DFT results

According to PBEsol, tetragonal (P42/nmc) Hf0.5Zr0.5O2 with Ce on 6.25% of the cation sites (clamped to the polar phase's (111) plane at +2% biaxial strain, in its own lowest orientation, one quasi-random Hf15Zr15Ce2O64 cell) (remark: the same calculation in r2SCAN+rVV10 missed its lab check; the tetragonal cell is distorted, and is tetragonal only on average) has an energy above the polar Pca2_1 film of 17.0 meV per formula unit. At the ωB97M-V/C-PCM//B3LYP-D4 level, HF2⁻-induced rupture of the Ge–Ge bond in the model germanium cluster GeH2(GeH3)-GeH3 in water with NH4⁺ present (reactants plus 3 explicit H2O, preformed etchant complex conc. 1 M, direct non-adduct route) (remark: this method missed its lab check) shows a G_rel of the reactant complex (RC) at 25 °C, with the infinitely separated reactants set to zero of 43.6 kJ/mol, a Gibbs energy of the first intermediate relative to the separated reactants (with the bond broken and a new group on the center, 25 °C) of 156.9 kJ/mol, a free energy of intermediate 2, with the bond cleaved and a new group on the centre, relative to the isolated reactants at 25 °C of 164.6 kJ/mol and a ΔG of the product complex vs. separated reactants (25 °C) of 47.4 kJ/mol.